Simulation summary

compound	system	functional	remark	result
dissociative electron attachment to gas-phase GeCl3(NSi2H6) yielding GeCl2(NSi2H6)⁻ + Cl	-	r²SCAN-D4//ωB97X-D3(BJ)	not checked against measurements	thermochemical threshold E_th(0 K) 0.31 eV
polar orthorhombic (Pca21) HfO2 with Fe on 6.25% of the cation sites and compensating vacancies on 1.56% of the O sites	zero stress, single Hf30Fe2O63 SQS, homogeneous polarization switching via Pbcm, O ions crossing the cation planes	HSE06 on r²SCAN+rVV10 geometries	-	calculated bandgap (at the transition state) 3.7 eV